Calculated properties

According to r2SCAN+rVV10 on r2SCAN geometries, K_i in amorphous WO3 (net charge +1, Fermi energy at midgap, cell average over ground-state sites) (remark: not checked against measurements; a learned potential made the glass) has an E_sol (ref. bulk K) of -5.17 eV and a solution energy relative to an isolated K atom of -6.09 eV.

At the rev-vdW-DF2//r2SCAN+rVV10 level, CoCp2 adsorbed on hydroxylated monoclinic HfO2(-111), with 2.3 terminal OH, 2.3 bridging OH and 2.3 H2O per nm² (molecular adsorbate, areal density 0.76 nm⁻²) (remark: not checked against measurements) shows an Ead (negative values indicate attraction to the surface) of -0.66 eV.